cesium lanthanum ruthenium germanide (CsLaRu₄Ge₄) (P4/mmm), (001) surface / DFT-PBE / surface energy: 0.25 J/m²
LiPN2 (I-42d), (100) surface / DFT-r2SCAN / surface energy: 2.34 J/m²
Cd3Zn2Cl10 (R-3m), (10-11) surface / r2SCAN+rVV10 / surface energy: 0.16 J/m²
barium magnesium silicide (Ba₃Mg₄Si₄) (I4/mmm), (001) surface / DFT-PBE / surface energy: 0.26 J/m²
TiMo2 (I4/mmm), (103) surface / DFT-PBE / surface energy: 2.46 J/m²
AcTlSi (Imma), (015) surface / DFT-r2SCAN / surface energy: 0.55 J/m²
Lu-Ir-Bi compound LuIrBi (F4̄3m), (110) surface / r2SCAN+rVV10 / surface energy: 1.36 J/m²
cubic Laves phase W₂Zr, (111) surface / DFT-PBE / surface energy: 3.05 J/m²
Mg-Pd-Zn compound MgPd₂Zn (Fm3̄m), (110) surface / DFT-r2SCAN / surface energy: 1.23 J/m²
B2 AlIr, (210) surface / DFT-r2SCAN / surface energy: 2.39 J/m²
cubic Hf₃N₄, (100) surface / DFT-r2SCAN / surface energy: 2.26 J/m²
Cs-Ir compound CsIr (Cmcm), (010) surface / DFT-PBE / surface energy: 0.09 J/m²
Pt-Be-Zn compound Pt₂BeZn (Fm3̄m), (110) surface / DFT-PBE / surface energy: 1.19 J/m²
terbium nickel silicide (TbNiSi₂) (Cmcm), (110) surface, NSP calculation / DFT-r2SCAN / surface energy: 1.57 J/m²
AcInSi (Imma), (011) surface / DFT-r2SCAN / surface energy: 0.78 J/m²
cubic ReO₃, (211) surface / DFT-r2SCAN / surface energy: 0.88 J/m²
LaH2 (P-3m1), (0001) surface / r2SCAN+rVV10 / surface energy: 0.26 J/m²
Ba-Bi compound BaBi₃ (Pm3̄m), (111) surface / r2SCAN+rVV10 / surface energy: 0.54 J/m²
Ca-Pt-Bi compound CaPtBi (F4̄3m), (110) surface / r2SCAN+rVV10 / surface energy: 0.90 J/m²
Na-Sc-Pd compound Na₂Sc₄Pd₅ (I4/mmm), (001) surface / r2SCAN+rVV10 / surface energy: 0.28 J/m²
Y2CuO2I3 (P4/nmm), (001) surface / r2SCAN+rVV10 / surface energy: 0.13 J/m²
LiBaSrPt (F-43m), (100) surface / DFT-r2SCAN / surface energy: 0.10 J/m²
cubic HgTe (F4̄3m), (211) surface / DFT-PBE / surface energy: 0.16 J/m²
AcTc4Si2 (Cmmm), (010) surface, another cut / DFT-PBE / surface energy: 1.40 J/m²
Li-Pt compound Li₂Pt (P6/mmm), (202̄1) surface / DFT-PBE / surface energy: 0.90 J/m²
scandium indium telluride (ScInTe₂) (P3̄m1), (0001) surface / r2SCAN+rVV10 / surface energy: 0.23 J/m²
Mg-Ni-Ga compound MgNi₂Ga (Fm3̄m), (210) surface, NSP calculation / DFT-r2SCAN / surface energy: 1.68 J/m²
barium calcium magnesium silicide (BaCaMg₂Si₂) (P4/nmm), (001) surface / DFT-PBE / surface energy: 0.22 J/m²
barium nickel boride (BaNi₁₂B₆) (R3̄m), (022̄1) surface, NSP calculation / DFT-r2SCAN / surface energy: 1.94 J/m²
lithium lutetium oxide (LiLuO₂) (I4₁/amd), (100) surface / DFT-r2SCAN / surface energy: 1.04 J/m²
Ba-Sn compound BaSn₂ (P3̄m1), (112̄0) surface / DFT-PBE / surface energy: 0.49 J/m²
lanthanum iridium silicide (LaIrSi₂) (Cmcm), (100) surface / DFT-r2SCAN / surface energy: 1.55 J/m²